Calculated properties

Within r²SCAN, an In atom (bonded to 5 O; 2.59 Å from the defect) at interstitial H (charge +1; as a hydroxyl; nearest metals In at 2.6 Å, In at 2.6 Å, In at 2.9 Å, Ga at 3.1 Å and In at 3.1 Å) in low-density a-InGaZnO$_4$ model with ρ = 5.24 g·cm⁻³ (remark: such values missed their lab check, which had only other elements; a learned potential made the glass) is found to have a ¹¹⁵In NMR quadrupolar coupling parameter C_Q of 216 MHz and an electric field gradient asymmetry parameter of 0.41.
Within HSE06 on r2SCAN geometries, an In atom (bonded to 5 O at 2.08 to 2.24 Å) in amorphous-phase In$_2$O$_3$ (pristine structure from quench run 2) (remark: such values missed their lab check, which had only other elements; a learned potential made the glass) is found to have a ¹¹⁵In NMR quadrupolar coupling parameter C_Q of 388 MHz.
An In atom (bonded to 6 O at 2.09 to 2.49 Å) in amorphous ternary oxide containing indium and gallium in a mole ratio of 2 to 1 (pristine structure from quench run 1) was studied in HSE06 on r2SCAN geometries (remark: such values missed their lab check, which had only other elements; a learned potential made the glass), where its ¹¹⁵In NMR quadrupolar coupling parameter C_Q equals 236 MHz.
An In atom (bonded to 6 O; 3.84 Å from the defect) at interstitial H (charge -1; as H on metal; nearest metals Zn at 1.6 Å, Zn at 1.7 Å, In at 2.6 Å, In at 2.7 Å and In at 3.5 Å) in a-InGaZnO (In:Ga:Zn = 3:1:1) was studied in LAK on r2SCAN geometries (remark: such values missed their lab check, which had only other elements; a learned potential made the glass; usually not the lowest form at this charge; includes a lasting rearrangement of the glass), where its ¹¹⁵In NMR quadrupolar coupling parameter C_Q equals 170 MHz.
An In atom (bonded to 5 O; 3.51 Å from the defect) (the lower in coupling of 2 such) at interstitial H (charge +1; as a hydroxyl; nearest metals In at 2.5 Å, In at 2.7 Å, Zn at 2.7 Å, In at 2.9 Å and In at 3.1 Å) in a-InGaZnO (In:Ga:Zn = 10:1:1) was studied in LAK on r2SCAN geometries (remark: such values missed their lab check, which had only other elements; a learned potential made the glass), where its ¹¹⁵In NMR quadrupolar coupling parameter C_Q equals -242 MHz.
An In atom (bonded to 5 O at 2.10 to 2.29 Å) in amorphous ternary oxide containing indium and zinc in a mole ratio of 5 to 1 (pristine structure from quench run 2) was studied in LAK on r2SCAN geometries (remark: such values missed their lab check, which had only other elements; a learned potential made the glass), where its ¹¹⁵In NMR quadrupolar coupling parameter C_Q equals -146 MHz.
Within r²SCAN, an In atom (bonded to 5 O; to 6 O without the defect; 2.30 Å from the defect) at an O vacancy (charge +2; the missing O was bonded to 4 In; nearest metals In at 2.3 Å, In at 2.3 Å, In at 2.5 Å, In at 3.0 Å and In at 3.2 Å) in amorphous ternary oxide containing indium and gallium in a mole ratio of 3 to 1 (remark: such values missed their lab check, which had only other elements; a learned potential made the glass; includes a lasting rearrangement of the glass) is found to have a ¹¹⁵In NMR quadrupolar coupling parameter C_Q of -106 MHz and an electric field gradient asymmetry parameter of 0.87.
Within LAK on r2SCAN geometries, an In atom (neighbours O at 2.03, 2.07, 2.09, 2.16 and 2.25 Å; nearest metal In at 3.15 Å; 2.83 Å from the defect) at interstitial H (charge +1; as a hydroxyl; nearest metals In at 2.6 Å, Ga at 2.8 Å, In at 2.8 Å, Ga at 3.0 Å and Ga at 3.0 Å) in amorphous ternary oxide containing indium and gallium in a mole ratio of 1 to 1 (remark: such values missed their lab check, which had only other elements; a learned potential made the glass) is found to have a ¹¹⁵In NMR quadrupolar coupling parameter C_Q of 338 MHz and an electric field gradient asymmetry parameter of 0.74.
An In atom (bonded to 5 O; to 6 O without the defect; 2.55 Å from the defect) at an O vacancy (charge +2; the missing O was bonded to 1 In and 3 Zn; nearest metals Zn at 2.4 Å, Zn at 2.4 Å, Zn at 2.4 Å, In at 2.6 Å and Zn at 3.1 Å) in a-InGaZnO (In:Ga:Zn = 1:1:4) was studied in HSE06 on r2SCAN geometries (remark: such values missed their lab check, which had only other elements; a learned potential made the glass; includes a lasting rearrangement of the glass; the sign means little, as η is near 1), where its ¹¹⁵In NMR quadrupolar coupling parameter C_Q equals 158 MHz.
Within LAK on r2SCAN geometries, an In atom (bonded to 6 O at 2.15 to 2.26 Å) in amorphous ternary oxide containing indium and zinc in a mole ratio of 1 to 3 (pristine structure from quench run 3) (remark: such values missed their lab check, which had only other elements; a learned potential made the glass) is found to have a ¹¹⁵In NMR quadrupolar coupling parameter C_Q of 120 MHz.
An In atom (bonded to 5 O; to 6 O without the defect; 2.46 Å from the defect) at an O vacancy holding one H (charge -1; as H on metal; the missing O was bonded to 2 In and 2 Zn; nearest metals Zn at 1.5 Å, Zn at 2.1 Å, In at 2.5 Å, In at 2.5 Å and In at 2.9 Å) in amorphous In-Ga-Zn oxide (In:Ga:Zn = 2:1:1) was studied in LAK on r2SCAN geometries (remark: such values missed their lab check, which had only other elements; a learned potential made the glass; it may ionize in a larger cell; metals trap two of the electrons, and in HSE06 such forms are almost never as stable as charge +1; includes a lasting rearrangement of the glass), where its ¹¹⁵In NMR quadrupolar coupling parameter C_Q equals 230 MHz.
Within HSE06 on r2SCAN geometries, an In atom (bonded to 6 O at 2.05 to 2.37 Å) in amorphous ternary oxide containing indium and zinc in a mole ratio of 2 to 1 (pristine structure from quench run 1) (remark: such values missed their lab check, which had only other elements; a learned potential made the glass; the sign means little, as η is near 1) is found to have a ¹¹⁵In NMR quadrupolar coupling parameter C_Q of 235 MHz.